Computed values

We ran PET-OMat-S (machine-learned potential) on ordered Rb0.5K0.5N3 (space group I422) and found that its V/N is 19 Å³ per atom.

We ran rVV10 on a substitutional Cl impurity at the S site (ClS) (site 1 of 3) in PdNb2S6 (space group C2/m) (16.7% Cl-doped) and found that its mean density of states in a window of roughly ±0.4 eV centred on E_F is 0.358 states/eV per atom.

We ran PBEsol on a substitutional Ir impurity at the Nb site (IrNb) in fergusonite lanthanum niobate (substituted fraction x = 1/4) and found that its substitutional energy is 8.7 eV.

We ran PET-OMAD-S+D3(BJ) (machine-learned potential) on the neutral H interstitial (H_i) in Sr2La4Sn3O2 (space group I4/mmm) (33 atoms per supercell, pure elements as reference) and found that its E_f is -0.3 eV.

We ran r²SCAN on Pd7CuAs2 (space group I4/mmm) and found that its a-axis lattice constant is 3.978 Å, its unit cell dimension c is 19.82 Å, its D_calc is 10.14 g/cm3, its average nearest-neighbor distance ⟨d_NN⟩ is 2.539 Å and its min. internuclear distance is 2.464 Å.

When Y3Ag2In (space group P4/mmm) is calculated with SevenNet-l3i5 (machine-learned potential), the V/N is 25 Å³ per atom.

When the (100) surface of SrIrBN (space group P4/nmm) (16.9 Å film) is calculated with HSE12, the mean density of states in a window of roughly ±0.2 eV centred on E_F is 0.201 states/eV per atom.

We ran HSE06 on the LuHOSe(100) surface (space group P21/m) (5.1 Å thick) and found that its VBM depth below vacuum is 5.9 eV.

We ran HSE06 on a substitutional Pb impurity at the Al site (PbAl) in rhombohedral lanthanum aluminate (7.14% Pb-doped) and found that its calculated widest gap in the density of states around E_F is 3.050 eV, its calculated energy gap between occupied and unoccupied states is 1.382 eV, its M_tot per cell is 1 Bohr magnetons and its max. atomic spin moment m_s is 0.236 Bohr magnetons. When undoped LaAlO3 (perovskite, R-3c) is measured, the band gap is 5.6 eV.

When a substitutional Te impurity at the Sb site (TeSb) (site 3 of 5) in Ga4Al2AsSb5 (space group P3m1) (substituted fraction x = 1/20) is calculated with HSE06, the calculated widest gap in the density of states around E_F is 0.299 eV and the calculated energy gap between occupied and unoccupied states is 0.000 eV.

When a neutral vanadium antisite on the Cr site in VCr4Al (space group F-43m) (supercell size: 24 atoms) is calculated with r²SCAN+rVV10, the mean density of states in a window of roughly ±0.4 eV centred on E_F is 0.581 states/eV per atom.

We ran SevenNet-l3i5 (machine-learned potential) on the Pd6SnTe2(10-10) surface (space group P-62m) (6.4 Å thick) and found that its surface formation energy is 0.6 J/m².

We ran LDA+SOC on the TiAu2Cu(110) surface (space group P4/mmm) (4.2 Å thick) (remark: doubtful) and found that its net magnetic moment μ is 0.2 μB/atom.

We ran HSE06 on the TaVO5(100) surface (space group P4/n) (3.4 Å thick) (remark: doubtful: the cell's symmetry or starting geometry may have kept it from a lower structure) and found that its VBM depth below vacuum is 7.5 eV.

When Ag2SiSTe2 (space group Cmc21) is calculated with HSE06, the V/N is 27 Å³ per atom.

When a (010) thin film of Y2IrGe (~8 Å thick, indexed on the ordered crystal's axes, outermost Ir replaced by Ni) is calculated with PBEsol, the calculated bandgap is 0.0 eV.